When CsAcO2 in R-3m is calculated with r²SCAN, the electrons per atom (filled shells, Cs 5p) is 5.9, the band centre from the valence band top (filled shells, Cs 5p) is -8.21 eV, the electrons per atom (filled shells, Ac 6d) is 1.2, the band centre from the valence band top (filled shells, Ac 6d) is -1.46 eV, the electrons per atom (filled shells, Ac 5f) is 0.5 and the band centre from the valence band top (filled shells, Ac 5f) is -1.11 eV.
We ran r²SCAN on Ca4NiPt in C2/c and found that its electrons per atom (filled shells, Ni 3d) is 9.2, its band centre from the Fermi level (filled shells, Ni 3d) is -1.47 eV, its electrons per atom (filled shells, Pt 5d) is 9.5 and its band centre from the Fermi level (filled shells, Pt 5d) is -3.09 eV.
We ran r2SCAN+U on the actinium tungsten oxide Ac3WO7 in Cmcm, no. 63 and found that its electrons per atom (filled shells, Ac 6d) is 1.0, its band centre from the valence band top (filled shells, Ac 6d) is -3.91 eV, its electrons per atom (filled shells, Ac 5f) is 0.4, its band centre from the valence band top (filled shells, Ac 5f) is -3.22 eV, its electrons per atom (filled shells, W 5d) is 3.2 and its band centre from the valence band top (filled shells, W 5d) is -4.73 eV.
When PbCm2Si2S8 in Cc, no. 9 is calculated with r²SCAN, the electrons per atom (filled shells, Pb 6s) is 2.0, the band centre from the valence band top (filled shells, Pb 6s) is -6.73 eV, the electrons per atom (filled shells, Pb 6p) is 1.4, the electrons per atom (filled shells, Cm 6d) is 1.7, the electrons per atom (filled shells, Cm 5f) is 7.1 and the band centre from the valence band top (filled shells, Cm 5f) is -2.58 eV.
We ran r²SCAN on the Ba-Sr-Pt compound Ba2SrPt2 in C2/m, no. 12 and found that its electrons per atom (filled shells, Ba 5p) is 6.0, its band centre from the Fermi level (filled shells, Ba 5p) is -13.89 eV, its electrons per atom (filled shells, Pt 5d) is 9.5 and its band centre from the Fermi level (filled shells, Pt 5d) is -2.61 eV.
When Br4C6O2Rb in P2_12_12_1, no. 19 is calculated with r²SCAN, the electrons per atom (filled shells, Br 4p) is 5.0 and the band centre from the valence band top (filled shells, Br 4p) is -3.57 eV.
When Ba4OP2 in I4mm, no. 107 is calculated with r2SCAN+rVV10, the electrons per atom (filled shells, Ba 5p) is 5.9, the band centre from the valence band top (filled shells, Ba 5p) is -13.08 eV, the electrons per atom (filled shells, P 3p) is 4.8, the band centre from the valence band top (filled shells, P 3p) is -0.85 eV, the electrons per atom (filled shells, O 2p) is 5.3 and the band centre from the valence band top (filled shells, O 2p) is -2.87 eV.
When La2Pd8Sb in Amm2 is calculated with r²SCAN, the electrons per atom (filled shells, La 5d) is 1.8, the band centre from the Fermi level (filled shells, La 5d) is -2.72 eV, the electrons per atom (filled shells, La 4f) is 0.2, the band centre from the Fermi level (filled shells, La 4f) is -2.11 eV, the electrons per atom (filled shells, Pd 4d) is 9.3 and the band centre from the Fermi level (filled shells, Pd 4d) is -2.84 eV.
We ran r²SCAN on the Cr-Ni-Ru compound CrNiRu3 in P2_1/m, no. 11 and found that its electrons per atom (filled shells, Cr 3d) is 4.9, its band centre from the Fermi level (filled shells, Cr 3d) is -2.33 eV, its electrons per atom (filled shells, Ni 3d) is 8.8, its band centre from the Fermi level (filled shells, Ni 3d) is -2.25 eV, its electrons per atom (filled shells, Ru 4d) is 7.2 and its band centre from the Fermi level (filled shells, Ru 4d) is -3.19 eV.
We ran r²SCAN on the Mn-Ni compound Mn3Ni in P6_3/mmc, no. 194 and found that its electrons per atom (filled shells, Mn 3d) is 5.6, its band centre from the Fermi level (filled shells, Mn 3d) is -3.30 eV, its electrons per atom (filled shells, Ni 3d) is 8.9 and its band centre from the Fermi level (filled shells, Ni 3d) is -2.20 eV.
When LaNb(PO4)2(SO4) in Cc is calculated with r²SCAN, the electrons per atom (filled shells, P 3p) is 1.0, the band centre from the valence band top (filled shells, P 3p) is -4.93 eV, the electrons per atom (filled shells, S 3p) is 1.2, the band centre from the valence band top (filled shells, S 3p) is -6.64 eV, the electrons per atom (filled shells, O 2p) is 4.9 and the band centre from the valence band top (filled shells, O 2p) is -2.99 eV.
We ran r2SCAN+rVV10 on Tl5PaTe5 in C2/m and found that its electrons per atom (filled shells, Tl 6s) is 1.9, its band centre from the valence band top (filled shells, Tl 6s) is -4.91 eV, its electrons per atom (filled shells, Tl 6p) is 1.1, its electrons per atom (filled shells, Pa 6d) is 2.8, its electrons per atom (filled shells, Pa 5f) is 1.7 and its band centre from the valence band top (filled shells, Pa 5f) is -0.97 eV.